First-principles data

compound	space group	method	calculated band gap [eV]
LaSiTe3	P2_1/c	HSE06 hybrid DFT	2.03
barium beryllium nitride Ba2BeN2	I4/mmm	HSE06 hybrid DFT	1.71
lanthanum manganese copper arsenide La2Mn3Cu9As7	P-6	r2SCAN meta-GGA	0.00
zinc beryllium telluride ZnBe2Te3	Imm2	HSE06+D3	2.50